1. theta-Ni<sub>2</sub>Si, (10-10)-oriented surface, top layer half a layer of Ni, then NiSi: DFT (r2SCAN) surface relaxation Δz of the outer Ni atoms (relative to the slab center, outward positive) -0.28 Å